When ordered Cd0.8Hg0.2S [Imm2] is calculated with r2SCAN meta-GGA, the volume is 25.5 Å³ per atom.

When ordered Ca0.5Sr0.5TiO3 [P4/mmm] is calculated with revTPSS, the computed smallest direct gap is 2.241 eV.

We ran DFT (PBEsol) on WNbGe2Si2 [Cm] (ε_biax = -1% in the (001) plane) and found that its density of states within about 0.2 eV of the Fermi level is 0.275 states/eV per atom, its energy relative to the unstrained cell is 3.804 meV/atom and its mean in-plane stress, positive in tension is -4.086 GPa.

We ran DFT (PBE) on ordered In0.5Ga0.5P [P3m1] (ε_biax = +1.6% in the (0001) plane) and found that its lowest optical phonon at the zone centre (negative if imaginary) is 61.46 cm⁻¹.